{"formula": "hexagonal potassium lithium telluride (KLiTe2)", "sg": "P63/mmc", "case": "at 1.5 GPa", "xc": "DFT (PBE)", "volumetric strain [%]": -7.733}
{"formula": "TaPb2CGe2", "sg": "P3m1", "case": "at 0.5 GPa", "xc": "DFT (PBE)", "volumetric strain [%]": -1.037}
{"formula": "BaSi2", "sg": "P6/mmm", "case": "at 1 GPa", "xc": "DFT (PBEsol)", "volumetric strain [%]": -1.589}
{"formula": "tetragonal lithium tantalum niobium oxide (Li2TaNbO6)", "sg": "P4/m", "case": "at 10 GPa", "xc": "DFT (PBE)", "volumetric strain [%]": -5.803}
{"formula": "tetragonal lithium copper lead nitride (LiCuPbN2)", "sg": "P-4m2", "case": "at 12 GPa", "xc": "DFT (PBEsol)", "volumetric strain [%]": -9.210}
{"formula": "tetragonal LaSi2TaO8", "sg": "I-4m2", "case": "at 5 GPa", "xc": "DFT (PBEsol)", "volumetric strain [%]": -2.432}
{"formula": "Sn3Si5C4Ge4", "sg": "P3m1", "case": "at 5 GPa", "xc": "DFT (r2SCAN)", "volumetric strain [%]": -4.485}
{"formula": "trigonal titanium chromium aluminum carbide (TiCrAlC)", "sg": "P3m1", "case": "at 6 GPa", "xc": "DFT (PBEsol)", "volumetric strain [%]": -3.216}
{"formula": "tetragonal strontium calcium hafnium oxide (Sr2CaHf2O7)", "sg": "I4mm", "case": "at 4.5 GPa", "xc": "DFT (PBE)", "volumetric strain [%]": -2.989}
{"formula": "tetragonal PbZrO2Se", "sg": "P4/mmm", "case": "at 12 GPa", "xc": "DFT (PBEsol)", "volumetric strain [%]": -8.889}
{"formula": "Sn2Ge2Se3Te", "sg": "P4/mmm", "case": "at 1 GPa", "xc": "DFT (r2SCAN)", "volumetric strain [%]": -1.781}
{"formula": "HgZnSSe", "sg": "R3m", "case": "at 4 GPa", "xc": "DFT (PBE)", "volumetric strain [%]": -6.506}
{"formula": "ScTaO4", "sg": "P-4m2", "case": "at 9 GPa", "xc": "DFT (PBEsol)", "volumetric strain [%]": -4.103}
{"formula": "hexagonal W6ZnSiSe6", "sg": "P-6", "case": "at 9 GPa", "xc": "DFT (PBE)", "volumetric strain [%]": -13.19}
{"formula": "hexagonal close-packed Rh", "case": "at 4.5 GPa", "xc": "DFT (r2SCAN)", "volumetric strain [%]": -1.532}
{"formula": "trigonal indium gallium aluminum nitride (In2GaAl3N6)", "sg": "P3m1", "case": "at 10 GPa", "xc": "DFT (PBE)", "volumetric strain [%]": -5.440}